Q: What does HSEsol give for chalcopyrite SnBeAs2?
A: The ε_s is 12.5.

Task: estimate the PBEsol result for the (110) surface of Rh2TaGa (Fm-3m).
Answer: surface energy 1.66 J m⁻²

Task: estimate the r²SCAN, with independent particles result for Y3SiO (Pnma).
Answer: extinction coefficient k of the film at 365 nm 1.88 and 365 nm refractive index (RI) of the film 2.23

Task: estimate the r²SCAN+U result for MnZnAg2O4 (P2/c).
Answer: bulk modulus B 145 GPa

Q: What does r2SCAN give for Chevrel-phase Mo6SmS8?
A: The ΔE_f is -1.08 eV per atom.

Q: What does r²SCAN+rVV10 give for WLaN3 (02-21) (R3c)?
A: The surface energy is 1.75 J m⁻².

Q: What does r2SCAN give for Ru2BaGe2 (Fddd)?
A: The ΔE_f is -0.54 eV per atom.

Task: estimate the r2SCAN result for Al3Ti2Hf3 (P63/mcm).
Answer: volume per atom 18.7 A^3/atom

Q: What does r2SCAN give for Hf4O (010) (Cmce)?
A: The vacuum work function is 3.73 eV.

Q: What does r²SCAN+D4 give for NbO2I (Pnma)?
A: The calculated VBM–CBM gap is 1.14 eV.

Q: What does Boltzmann equation in r²SCAN give for SnZnCu2TeSe3 (Cm) (remark: without scattering by electrons)?
A: The κ_L anisotropy (max/min) at room temperature from the r²SCAN phonon BTE is 1.14, the lowest directional κ_L at room temperature (r2SCAN, phonon BTE) is 5.97 W/mK and the average κ_L at room temperature (BTE, r2SCAN) is 6.39 W/mK.

Q: What does r²SCAN+rVV10 give for InBiTe2 (R-3m)?
A: The shear modulus is 24 GPa and the modulus of elasticity in tension is 60 GPa.